First-principles data

At the r2SCAN level, a (010)-oriented surface of orthorhombic CrVON (Pmm2) shows a specific surface energy of 1.39 J/m^2. At the r2SCAN level, a (116)-oriented surface of tetragonal intermetallic ScCuAl4 (I4/mmm) shows a specific surface energy of 1.30 J/m^2. According to r²SCAN+rVV10, the (01-12) surface of HgIn2Te4 (R3) (remark: may be polar) has a specific surface energy of 0.42 J/m^2. According to r²SCAN+rVV10, the (22-1) surface of Sr4Sb2Se (Cc) has a specific surface energy of 0.71 J/m^2. At the r²SCAN+rVV10 level, the (010) surface of PbTb5Te5 (C2/m) shows a specific surface energy of 0.60 J/m^2. At the r²SCAN+rVV10 level, a (01-13)-oriented surface of trigonal NaYCd2Te2Se2 (P-3m1) shows a specific surface energy of 0.52 J/m^2. At the r2SCAN level, a (013)-oriented surface of orthorhombic intermetallic Mn3Fe (Pmmm) shows a specific surface energy of 1.92 J/m^2. At the r²SCAN+rVV10 level, a (331)-oriented surface of cubic MgIn6As4Se4 (F-43m) (remark: may be polar) shows a specific surface energy of 0.77 J/m^2. According to r²SCAN+rVV10, a (01-12)-oriented surface of rhombohedral CaGe2As2 (R-3m) has a specific surface energy of 0.55 J/m^2. According to r2SCAN, a (106)-oriented surface of tetragonal magnesium zinc tin antimonide (Mg5ZnSn6Sb12) (I-4) has a specific surface energy of 0.53 J/m^2. According to r2SCAN, a (100)-oriented surface of monoclinic iron nickel silicide (FeNiSi2) (P21) has a specific surface energy of 1.68 J/m^2. At the r2SCAN level, a (11-20)-oriented surface of rhombohedral silver palladium oxide (Ag2PdO3) (R32) (remark: may be polar) shows a specific surface energy of 0.81 J/m^2.